Calculated properties

At the DFT (r2SCAN) level, Ag2CdSiSe2S2 (C2) shows a phonon cutoff frequency of 518 cm-1, a highest Γ-point LO phonon wavenumber of 518 cm-1, an average phonon frequency ⟨ω⟩ of 176 cm-1, a Debye temperature θD from the average phonon frequency of 337 K, a width of the widest forbidden frequency range between phonon bands of 94 cm-1 and a zero-point energy of 32.7 meV per atom.
According to DFT (r2SCAN), Ba2SnOF6 (Cc) has a phonon cutoff frequency of 831 cm-1, a highest Γ-point LO phonon wavenumber of 831 cm-1, an average phonon frequency ⟨ω⟩ of 239 cm-1, a Debye temperature θD from the average phonon frequency of 459 K, a width of the widest forbidden frequency range between phonon bands of 257 cm-1 and a zero-point energy of 44.5 meV per atom.
According to r2SCAN+rVV10, CsDyS2 (No. 166) has a phonon cutoff frequency of 293 cm-1, a highest Γ-point LO phonon wavenumber of 293 cm-1, an average phonon frequency ⟨ω⟩ of 153 cm-1, a Debye temperature θD from the average phonon frequency of 294 K, a width of the widest forbidden frequency range between phonon bands of 33 cm-1 and a zero-point energy of 28.5 meV per atom.
At the DFT (r2SCAN) level, CuAuSn (No. 139) shows a phonon cutoff frequency of 191 cm-1, an average phonon frequency ⟨ω⟩ of 102 cm-1, a Debye temperature θD from the average phonon frequency of 196 K, a width of the widest forbidden frequency range between phonon bands of 0 cm-1, a zero-point energy of 19.0 meV per atom and a constant-volume specific heat capacity at 298 K of 0.193 kJ/(kg K).
At the DFT (r2SCAN) level, InGa7As8 (No. 216) shows a phonon cutoff frequency of 279 cm-1, a highest Γ-point LO phonon wavenumber of 279 cm-1, an average phonon frequency ⟨ω⟩ of 176 cm-1, a Debye temperature θD from the average phonon frequency of 338 K, a width of the widest forbidden frequency range between phonon bands of 0 cm-1 and a zero-point energy of 32.7 meV per atom.
According to r2SCAN+rVV10, C4H10N2O10Zn (C2/c) has a phonon cutoff frequency of 3395 cm-1, a highest Γ-point LO phonon wavenumber of 3395 cm-1, an average phonon frequency ⟨ω⟩ of 1026 cm-1, a Debye temperature θD from the average phonon frequency of 1968 K, a width of the widest forbidden frequency range between phonon bands of 1499 cm-1 and a zero-point energy of 190.7 meV per atom.
At the DFT (r2SCAN) level, In3AlN4 (No. 8) shows a phonon cutoff frequency of 701 cm-1, a highest Γ-point LO phonon wavenumber of 699 cm-1, an average phonon frequency ⟨ω⟩ of 375 cm-1, a Debye temperature θD from the average phonon frequency of 719 K, a width of the widest forbidden frequency range between phonon bands of 74 cm-1 and a zero-point energy of 69.7 meV per atom.
According to DFT (r2SCAN), Y3Mg7Ru (P63/mmc) has a phonon cutoff frequency of 325 cm-1, an average phonon frequency ⟨ω⟩ of 159 cm-1, a Debye temperature θD from the average phonon frequency of 306 K, a width of the widest forbidden frequency range between phonon bands of 0 cm-1, a zero-point energy of 29.6 meV per atom and a constant-volume specific heat capacity at 298 K of 0.483 kJ/(kg K).